- germanium telluride [Cmcm, orthorhombic]: rVV10 density of states within about 0.2 eV of the Fermi energy 0.284 states/eV per atom, average electron speed at the Fermi level 4.407 10⁵ m/s
- AgAu4Sn [F-43m, cubic]: TM density of states within about 0.2 eV of the Fermi energy 0.532 states/eV per atom
- Pd7Li [Fm-3m, cubic]: optB86b-vdW+SOC density of states within about 0.2 eV of the Fermi energy 1.492 states/eV per atom
- Rb2AsOF5 [I4mm, tetragonal], biaxially strained by +0.5% in the (110) plane: PBEsol (remark: without LO-TO splitting) maximum zone-center phonon frequency (no LO-TO splitting) 845 1/cm